First-principles data

## non-crystalline HfO2 with 6.7 F atoms per square nanometre, reaction Hf(C2H5)* + F* + C2H6(g) → Hf(C2H5)2* + HF(g) at a top Hf atom (originally bonded to 5 F and 1 O), cell area 1.19 nm²
rev-vdW-DF2//r²SCAN+rVV10 results
remark: not checked against measurements; a state may be metastable; one patch of a glass that a learned potential made; the surface is metastable, as it has a lower form
reaction energy of the ligand's uptake: 2.63 eV

## non-crystalline Al2O3 with 7.2 F atoms per square nanometre, reaction AlI* + F* + HI(g) → AlI2* + HF(g) at a top Al atom (originally bonded to 2 O and 2 F), cell area 1.11 nm²
ωB97M-V//r²SCAN+rVV10 results
remark: not checked against measurements; a state may be metastable; one patch of a glass that a learned potential made; the surface is metastable, as it has a lower form
reaction energy of the ligand's uptake: 0.47 eV

## α-AlF3(01-12) at its fivefold site, reaction Al(hfac)2* + F* + Hhfac(g) → Al(hfac)3* + HF(g) at a top Al atom (originally bonded to 5 F), 1.92 nm² cell
ωB97M-V//r²SCAN+rVV10 results
remark: not checked against measurements; a state may be metastable
reaction energy of the ligand's uptake: 0.97 eV